Computed values

Compound	Symmetry	Method	Remark	Mixing enthalpy with respect to Cm Ti₂Nb₄Ni₉ and Cm Zr₄Ti₂Ni₉ [meV atom⁻¹]
ZrTi2Nb3Ni9	P1	HSE06	doubtful: it includes the strain energy of another functional's geometry	8.241